At the LDA level, ordered In₀.₆₂₅Ga₀.₃₇₅Se (P3m1) (remark: doubtful: the gap is so narrow that the bands may be inverted) shows a mean electron effective mass of 0.07 m_e.
At the GLLB-SC level, RbHg₂ScTe₄ (I222) shows a mean electron effective mass of 0.57 m_e.